Calculated properties

HgZn7Se8 (No. 6)
functional: Stillinger-Weber (force field)
bulk modulus K: 65 GPa

V2CO (No. 166)
functional: SevenNet-l3i5 (machine-learned potential)
bulk modulus K: 227 GPa